Computed values

Within DD-RSH-CAM + a hydrogenic model with r²SCAN's band mass, the Sb_Te defect in trigonal Te (remark: an unsure finite-size correction; spin-orbit coupling matters here, and is left out; this method missed its lab check) is found to have a transition level above valence band (0/-1) of 0.00 eV and a transition level below conduction band (0/-1) of 0.44 eV.

an adatom of Co on free-standing monolayer 2H-WSe2 was studied in rev-vdW-DF2 (remark: such values missed their lab check), where its transition level above valence band (+1/0) equals 0.20 eV, its transition level below conduction band (+1/0) equals 1.40 eV, its transition level relative to the vacuum level (+1/0) equals -5.11 eV, its transition level above valence band (0/-1) equals 1.22 eV, its transition level below conduction band (0/-1) equals 0.38 eV and its transition level relative to the vacuum level (0/-1) equals -4.10 eV.

Within dielectric-dependent range-separated hybrid r²SCAN, Se-site Br in free-standing 1T-HfSe2 single layer (remark: a shallow level, mostly set by the cell's size; depends on the cell's size; such values missed their lab check) is found to have a transition level above valence band (+1/0) of 1.49 eV, a transition level below conduction band (+1/0) of 0.57 eV and a transition level relative to the vacuum level (+1/0) of -5.01 eV.

A nearest-neighbor F_O–F_O pair in cubic Y2O3 (Ia-3) (lowest-energy configuration for each charge state) was studied in r2SCAN (remark: not checked against measurements), where its transition level above valence band (0/-1) equals 4.44 eV, its pressure coefficient of the transition level's height above the valence band (0/-1) equals 30 meV/GPa and its pressure coefficient of the transition level's depth below the conduction band (0/-1) equals -3 meV/GPa.

The Hg_C defect in diamond (C) (total magnetic moment 3 μB for q = +1 and 2 μB for q = 0) was studied in r2SCAN (remark: the spin is unsure; this method missed its lab check), where its transition level above valence band (+1/0) equals 1.32 eV and its transition level below conduction band (+1/0) equals 3.04 eV.

Within HSE06, the S_O defect in alpha-Al2O3 (R-3c) (total spin moment of 1 μB in the +3 charge state and 0 μB in the +2 charge state, with a metastable structure in the +3 charge state) (remark: one charge is never the lowest (negative U)) is found to have a transition level above valence band (+3/+2) of 0.47 eV and a transition level below conduction band (+3/+2) of 7.64 eV.

Au adatom on free-standing monolayer 2H-MoS2 was studied in r²SCAN+rVV10 (remark: such values missed their lab check), where its transition level above valence band (+1/0) equals 0.43 eV, its transition level below conduction band (+1/0) equals 1.34 eV, its transition level relative to the vacuum level (+1/0) equals -5.73 eV, its transition level above valence band (0/-1) equals 1.85 eV, its transition level below conduction band (0/-1) equals -0.08 eV and its transition level relative to the vacuum level (0/-1) equals -4.31 eV.

Within DD-r²SCAN, a nearest-neighbor O_i–W_Hf pair in m-HfO2 (lowest-energy configuration for each charge state) (remark: not checked against measurements) is found to have a transition level above valence band (0/-1) of 3.65 eV, a pressure coefficient of the transition level's height above the valence band (0/-1) of 12 meV/GPa and a pressure coefficient of the transition level's depth below the conduction band (0/-1) of -4 meV/GPa.

Within r²SCAN+rVV10 with HSE06 band edges, Gd on B's site in h-BN (P63/mmc) (remark: may be too deep; the host's gap may be too narrow; 4f levels left out) is found to have a transition level above valence band (0/-1) of 5.07 eV and a transition level below conduction band (0/-1) of 0.44 eV.

Within HSE06, Te-substitutional Hf in freestanding ML 2H-MoTe2 (remark: the same atoms are lower as another defect; such values missed their lab check) is found to have a transition level above valence band (0/-1) of 1.39 eV, a transition level below conduction band (0/-1) of 0.18 eV and a transition level relative to the vacuum level (0/-1) of -3.82 eV.

The Cu_Zn defect in wurtzite ZnO was studied in r²SCAN with HSE06 band edges (remark: less sure for a partly filled d or f shell; the host's gap may be too narrow; this method missed its lab check), where its transition level above valence band (+1/0) equals 0.95 eV and its transition level below conduction band (+1/0) equals 1.59 eV.

The Cu_i defect in α-quartz SiO2 (lowest-energy configuration for each charge state) was studied in r2SCAN (remark: a doubtful state; not checked against measurements), where its transition level above valence band (+1/-1) equals 4.95 eV, its pressure coefficient of the transition level's height above the valence band (+1/-1) equals 89 meV/GPa and its pressure coefficient of the transition level's depth below the conduction band (+1/-1) equals 4 meV/GPa.